First-principles data

- a 5-atom Bi cluster on monolayer MoSe2, lowest heaped or upright form: r2SCAN+rVV10 minimum Bi-Bi interatomic distance in the cluster 2.97 Å, closest contact with a surface Se atom 3.43 Å, net atomic charge summed over the cluster, Bader method 0.27 e, net Hirshfeld spin moment of the cluster 0.8 μ_B, cluster adhesion energy referenced to the unrelaxed gas-phase cluster in its supported shape (positive means bound) 0.99 eV